HSE06 + spin-orbit coupling gives n-type conduction in Hg<sub>4</sub>Te<sub>2</sub>SeS (I-42m, tetragonal) a Seebeck coefficient at 900 K (doping 1e+18 per cm³) of -56 μV/K and a Seebeck coefficient at 900 K (doping 1e+19 per cm³) of -85 μV/K.
r2SCAN + spin-orbit coupling predicts that hole carriers in ZnCu<sub>2</sub>GeSe<sub>2</sub>S<sub>2</sub> (Fmm2, orthorhombic) (remark: The undoped crystal's own electrons and holes change the coefficient by 10 μV/K or more up to 10¹⁸ per cm³ at 600 K and up to 10¹⁹ at 900 K, and the second set's often at heavier doping and lower temperature too. Those values, of which some even have their sign reversed, hang on the gap, and on giving electrons and holes the same relaxation time. r2SCAN usually makes a gap too narrow. HSE06 gives these bands a gap of 1.13 eV) has a Seebeck coefficient at 900 K (doping 1e+18 per cm³) of -109 μV/K, a Seebeck coefficient at 900 K (doping 1e+19 per cm³) of 192 μV/K, a Seebeck coefficient at 900 K (doping 1e+20 per cm³) of 323 μV/K and a Seebeck coefficient at 900 K (doping 1e+21 per cm³) of 170 μV/K.
r2SCAN + spin-orbit coupling predicts that electrons in RbZn4(BO3)3 (P2/c) has a Seebeck coefficient at 900 K (doping 1e+18 per cm³) of -541 μV/K, a Seebeck coefficient at 900 K (doping 1e+19 per cm³) of -344 μV/K and a Seebeck coefficient at 900 K (doping 1e+20 per cm³) of -161 μV/K.
HSE06 + spin-orbit coupling gives hole carriers in HfPtBa<sub>2</sub>O<sub>6</sub> (Fm-3m, cubic) a Seebeck coefficient at 900 K (doping 1e+18 per cm³) of 813 μV/K, a Seebeck coefficient at 900 K (doping 1e+19 per cm³) of 614 μV/K, a Seebeck coefficient at 900 K (doping 1e+20 per cm³) of 416 μV/K and a Seebeck coefficient at 900 K (doping 1e+21 per cm³) of 219 μV/K.
HSE06 + spin-orbit coupling gives hole carriers in AgAsSe<sub>3</sub>F<sub>6</sub> (C2/m, monoclinic) a Seebeck coefficient at 900 K (doping 1e+18 per cm³) of 771 μV/K, a Seebeck coefficient at 900 K (doping 1e+19 per cm³) of 572 μV/K, a Seebeck coefficient at 900 K (doping 1e+20 per cm³) of 374 μV/K and a Seebeck coefficient at 900 K (doping 1e+21 per cm³) of 181 μV/K.
r2SCAN + spin-orbit coupling gives n-type conduction in ZnHgMg<sub>2</sub>Se<sub>4</sub> (I-42m, tetragonal) a Seebeck coefficient at 900 K (doping 1e+18 per cm³) of -407 μV/K, a Seebeck coefficient at 900 K (doping 1e+19 per cm³) of -218 μV/K and a Seebeck coefficient at 900 K (doping 1e+20 per cm³) of -81 μV/K.
HSE06 + spin-orbit coupling gives hole carriers in PbFCl-type calcium hydride bromide a Seebeck coefficient at 900 K (doping 1e+18 per cm³) of 781 μV/K, a Seebeck coefficient at 900 K (doping 1e+19 per cm³) of 583 μV/K, a Seebeck coefficient at 900 K (doping 1e+20 per cm³) of 389 μV/K and a Seebeck coefficient at 900 K (doping 1e+21 per cm³) of 216 μV/K.
HSE06 + spin-orbit coupling gives hole carriers in C<sub>4</sub>H<sub>8</sub>BNaO<sub>4</sub> (C2/c, monoclinic) a Seebeck coefficient at 900 K (doping 1e+18 per cm³) of 756 μV/K, a Seebeck coefficient at 900 K (doping 1e+19 per cm³) of 557 μV/K, a Seebeck coefficient at 900 K (doping 1e+20 per cm³) of 358 μV/K and a Seebeck coefficient at 900 K (doping 1e+21 per cm³) of 156 μV/K.
HSE06 + spin-orbit coupling predicts that hole carriers in HfBa<sub>2</sub>S<sub>4</sub> (I4/mmm, tetragonal) has a Seebeck coefficient at 900 K (doping 1e+18 per cm³) of 786 μV/K, a Seebeck coefficient at 900 K (doping 1e+19 per cm³) of 588 μV/K, a Seebeck coefficient at 900 K (doping 1e+20 per cm³) of 391 μV/K and a Seebeck coefficient at 900 K (doping 1e+21 per cm³) of 203 μV/K.
r2SCAN + spin-orbit coupling gives n-type conduction in Nb<sub>6</sub>Ba<sub>3</sub>Si<sub>4</sub>O<sub>26</sub> (P-62m, hexagonal) a Seebeck coefficient at 900 K (doping 1e+18 per cm³) of -710 μV/K, a Seebeck coefficient at 900 K (doping 1e+19 per cm³) of -512 μV/K, a Seebeck coefficient at 900 K (doping 1e+20 per cm³) of -313 μV/K and a Seebeck coefficient at 900 K (doping 1e+21 per cm³) of -122 μV/K.
r2SCAN + spin-orbit coupling predicts that n-type conduction in AlY<sub>2</sub>F<sub>9</sub> (P-3m1, trigonal) has a Seebeck coefficient at 900 K (doping 1e+18 per cm³) of -582 μV/K, a Seebeck coefficient at 900 K (doping 1e+19 per cm³) of -384 μV/K, a Seebeck coefficient at 900 K (doping 1e+20 per cm³) of -196 μV/K and a Seebeck coefficient at 900 K (doping 1e+21 per cm³) of -44 μV/K.
HSE06 + spin-orbit coupling gives n-type conduction in MgCa<sub>4</sub>S<sub>5</sub> (Immm, orthorhombic) a Seebeck coefficient at 900 K (doping 1e+18 per cm³) of -641 μV/K, a Seebeck coefficient at 900 K (doping 1e+19 per cm³) of -444 μV/K, a Seebeck coefficient at 900 K (doping 1e+20 per cm³) of -250 μV/K and a Seebeck coefficient at 900 K (doping 1e+21 per cm³) of -90 μV/K.
HSE06 + spin-orbit coupling gives hole carriers in Ba<sub>2</sub>B<sub>10</sub>O<sub>17</sub> (P-1, triclinic) (remark: The holes are so heavy that they may hop rather than move in bands, which the calculation assumes) a Seebeck coefficient at 900 K (doping 1e+18 per cm³) of 787 μV/K, a Seebeck coefficient at 900 K (doping 1e+19 per cm³) of 588 μV/K, a Seebeck coefficient at 900 K (doping 1e+20 per cm³) of 390 μV/K and a Seebeck coefficient at 900 K (doping 1e+21 per cm³) of 191 μV/K.
HSE06 + spin-orbit coupling predicts that hole carriers in Ti<sub>2</sub>ZrN<sub>4</sub> (Cmcm, orthorhombic) has a Seebeck coefficient at 900 K (doping 1e+18 per cm³) of -7 μV/K, a Seebeck coefficient at 900 K (doping 1e+19 per cm³) of -4 μV/K, a Seebeck coefficient at 900 K (doping 1e+20 per cm³) of 18 μV/K and a Seebeck coefficient at 900 K (doping 1e+21 per cm³) of 83 μV/K.
r2SCAN + spin-orbit coupling gives hole carriers in ZnCaSrAsP (Cmc2<sub>1</sub>, orthorhombic) (remark: The undoped crystal's own electrons and holes change the coefficient by 10 μV/K or more up to 10¹⁸ per cm³ at 900 K, and the second set's often at heavier doping and lower temperature too. Those values hang on the gap, and on giving electrons and holes the same relaxation time. r2SCAN usually makes a gap too narrow. HSE06 gives these bands a gap of 1.39 eV) a Seebeck coefficient at 900 K (doping 1e+18 per cm³) of 614 μV/K, a Seebeck coefficient at 900 K (doping 1e+19 per cm³) of 427 μV/K, a Seebeck coefficient at 900 K (doping 1e+20 per cm³) of 241 μV/K and a Seebeck coefficient at 900 K (doping 1e+21 per cm³) of 101 μV/K.
r2SCAN + spin-orbit coupling predicts that hole carriers in stannite CdCu<sub>2</sub>GeTe<sub>4</sub> (remark: The undoped crystal's own electrons and holes change the coefficient by 10 μV/K or more up to 10¹⁹ per cm³ at 300 K, up to 10²⁰ at 600 K and up to 10²⁰ at 900 K, and the second set's often at heavier doping and lower temperature too. Those values, of which some even have their sign reversed, hang on the gap, and on giving electrons and holes the same relaxation time. r2SCAN usually makes a gap too narrow. HSE06 gives these bands a gap of 0.48 eV) has a Seebeck coefficient at 900 K (doping 1e+18 per cm³) of -25 μV/K, a Seebeck coefficient at 900 K (doping 1e+19 per cm³) of -7 μV/K, a Seebeck coefficient at 900 K (doping 1e+20 per cm³) of 122 μV/K and a Seebeck coefficient at 900 K (doping 1e+21 per cm³) of 95 μV/K.
HSE06 + spin-orbit coupling gives hole carriers in Al<sub>4</sub>P<sub>6</sub>S<sub>18</sub> (C2, monoclinic) a Seebeck coefficient at 900 K (doping 1e+18 per cm³) of 774 μV/K, a Seebeck coefficient at 900 K (doping 1e+19 per cm³) of 576 μV/K, a Seebeck coefficient at 900 K (doping 1e+20 per cm³) of 378 μV/K and a Seebeck coefficient at 900 K (doping 1e+21 per cm³) of 184 μV/K.
HSE06 + spin-orbit coupling gives hole carriers in cesium lithium sulfate (Pnma, orthorhombic) a Seebeck coefficient at 900 K (doping 1e+18 per cm³) of 843 μV/K, a Seebeck coefficient at 900 K (doping 1e+19 per cm³) of 645 μV/K, a Seebeck coefficient at 900 K (doping 1e+20 per cm³) of 447 μV/K and a Seebeck coefficient at 900 K (doping 1e+21 per cm³) of 250 μV/K.
HSE06 + spin-orbit coupling gives n-type conduction in SnZnSbAs (R3m, rhombohedral) a Seebeck coefficient at 900 K (doping 1e+18 per cm³) of -109 μV/K, a Seebeck coefficient at 900 K (doping 1e+19 per cm³) of -217 μV/K and a Seebeck coefficient at 900 K (doping 1e+20 per cm³) of -168 μV/K.
r2SCAN + spin-orbit coupling predicts that electrons in RbBe2(BO3)F2 (R32) has a Seebeck coefficient at 900 K (doping 1e+18 per cm³) of -560 μV/K, a Seebeck coefficient at 900 K (doping 1e+19 per cm³) of -363 μV/K and a Seebeck coefficient at 900 K (doping 1e+20 per cm³) of -177 μV/K.
r2SCAN + spin-orbit coupling predicts that hole carriers in TaMg<sub>2</sub>N<sub>3</sub> (Cmc2<sub>1</sub>, orthorhombic) has a Seebeck coefficient at 900 K (doping 1e+18 per cm³) of 829 μV/K, a Seebeck coefficient at 900 K (doping 1e+19 per cm³) of 631 μV/K, a Seebeck coefficient at 900 K (doping 1e+20 per cm³) of 433 μV/K and a Seebeck coefficient at 900 K (doping 1e+21 per cm³) of 238 μV/K.
HSE06 + spin-orbit coupling predicts that n-type conduction in Ca<sub>5</sub>SeS<sub>4</sub> (C2/m, monoclinic) has a Seebeck coefficient at 900 K (doping 1e+18 per cm³) of -638 μV/K, a Seebeck coefficient at 900 K (doping 1e+19 per cm³) of -440 μV/K, a Seebeck coefficient at 900 K (doping 1e+20 per cm³) of -248 μV/K and a Seebeck coefficient at 900 K (doping 1e+21 per cm³) of -86 μV/K.
r2SCAN + spin-orbit coupling predicts that hole carriers in TiZr<sub>2</sub>Pb<sub>3</sub>O<sub>9</sub> (Cm, monoclinic) has a Seebeck coefficient at 900 K (doping 1e+18 per cm³) of 698 μV/K, a Seebeck coefficient at 900 K (doping 1e+19 per cm³) of 500 μV/K, a Seebeck coefficient at 900 K (doping 1e+20 per cm³) of 308 μV/K and a Seebeck coefficient at 900 K (doping 1e+21 per cm³) of 141 μV/K.
HSE06 + spin-orbit coupling gives hole carriers in TaAlPtO<sub>6</sub> (P4<sub>2</sub>nm, tetragonal) a Seebeck coefficient at 900 K (doping 1e+18 per cm³) of 822 μV/K, a Seebeck coefficient at 900 K (doping 1e+19 per cm³) of 624 μV/K, a Seebeck coefficient at 900 K (doping 1e+20 per cm³) of 425 μV/K and a Seebeck coefficient at 900 K (doping 1e+21 per cm³) of 225 μV/K.
HSE06 + spin-orbit coupling gives n-type conduction in NaCl-type barium sulfide a Seebeck coefficient at 900 K (doping 1e+18 per cm³) of -643 μV/K, a Seebeck coefficient at 900 K (doping 1e+19 per cm³) of -445 μV/K, a Seebeck coefficient at 900 K (doping 1e+20 per cm³) of -252 μV/K and a Seebeck coefficient at 900 K (doping 1e+21 per cm³) of -92 μV/K.
HSE06 + spin-orbit coupling gives n-type conduction in lanthanum oxycarbonate (C2/c, monoclinic) a Seebeck coefficient at 900 K (doping 1e+18 per cm³) of -711 μV/K, a Seebeck coefficient at 900 K (doping 1e+19 per cm³) of -513 μV/K, a Seebeck coefficient at 900 K (doping 1e+20 per cm³) of -316 μV/K and a Seebeck coefficient at 900 K (doping 1e+21 per cm³) of -127 μV/K.
r2SCAN + spin-orbit coupling gives hole carriers in Ag<sub>2</sub>Y<sub>2</sub>TeSe<sub>3</sub> (Cm, monoclinic) a Seebeck coefficient at 900 K (doping 1e+18 per cm³) of 555 μV/K, a Seebeck coefficient at 900 K (doping 1e+19 per cm³) of 365 μV/K, a Seebeck coefficient at 900 K (doping 1e+20 per cm³) of 190 μV/K and a Seebeck coefficient at 900 K (doping 1e+21 per cm³) of 110 μV/K.
HSE06 + spin-orbit coupling predicts that hole carriers in InYTeO<sub>6</sub> (P-31c, trigonal) (remark: The holes are so heavy that they may hop rather than move in bands, which the calculation assumes) has a Seebeck coefficient at 900 K (doping 1e+18 per cm³) of 921 μV/K, a Seebeck coefficient at 900 K (doping 1e+19 per cm³) of 722 μV/K, a Seebeck coefficient at 900 K (doping 1e+20 per cm³) of 524 μV/K and a Seebeck coefficient at 900 K (doping 1e+21 per cm³) of 326 μV/K.
r2SCAN + spin-orbit coupling predicts that hole carriers in Y<sub>2</sub>TeO<sub>6</sub> (P2<sub>1</sub>2<sub>1</sub>2<sub>1</sub>, orthorhombic) (remark: The holes are so heavy that they may hop rather than move in bands, which the calculation assumes) has a Seebeck coefficient at 900 K (doping 1e+18 per cm³) of 858 μV/K, a Seebeck coefficient at 900 K (doping 1e+19 per cm³) of 659 μV/K, a Seebeck coefficient at 900 K (doping 1e+20 per cm³) of 461 μV/K and a Seebeck coefficient at 900 K (doping 1e+21 per cm³) of 260 μV/K.
r2SCAN + spin-orbit coupling predicts that n-type conduction in magnesium tetraboride (Pnma, orthorhombic) (remark: The undoped crystal's own electrons and holes change the coefficient by 10 μV/K or more up to 10¹⁹ per cm³ at 600 K and up to 10¹⁹ at 900 K, and the second set's often at heavier doping and lower temperature too. Those values, of which some even have their sign reversed, hang on the gap, and on giving electrons and holes the same relaxation time. r2SCAN usually makes a gap too narrow. HSE06 gives these bands a gap of 0.67 eV) has a Seebeck coefficient at 900 K (doping 1e+18 per cm³) of 1 μV/K, a Seebeck coefficient at 900 K (doping 1e+19 per cm³) of -237 μV/K, a Seebeck coefficient at 900 K (doping 1e+20 per cm³) of -295 μV/K and a Seebeck coefficient at 900 K (doping 1e+21 per cm³) of -117 μV/K.
r2SCAN + spin-orbit coupling gives hole carriers in HgMgS<sub>2</sub> (Cm, monoclinic) a Seebeck coefficient at 900 K (doping 1e+18 per cm³) of 734 μV/K, a Seebeck coefficient at 900 K (doping 1e+19 per cm³) of 536 μV/K, a Seebeck coefficient at 900 K (doping 1e+20 per cm³) of 341 μV/K and a Seebeck coefficient at 900 K (doping 1e+21 per cm³) of 169 μV/K.
r2SCAN + spin-orbit coupling gives n-type conduction in TiZr<sub>3</sub>O<sub>8</sub> (I-42m, tetragonal) a Seebeck coefficient at 900 K (doping 1e+18 per cm³) of -816 μV/K, a Seebeck coefficient at 900 K (doping 1e+19 per cm³) of -618 μV/K, a Seebeck coefficient at 900 K (doping 1e+20 per cm³) of -419 μV/K and a Seebeck coefficient at 900 K (doping 1e+21 per cm³) of -224 μV/K.